compound & space group & case & method & four-phonon (4ph) share of scattering among the phonons responsible for heat transport at 300 K from the Peierls–Boltzmann equation in r2SCAN [%] & r2SCAN BTE mean free path Λ_50 at 50% thermal conductivity accumulation at 300 K [nm] \\
\hline
scandium chromite & R3c & temperature: 300 & r2SCAN & 2.4 & 66.4 \\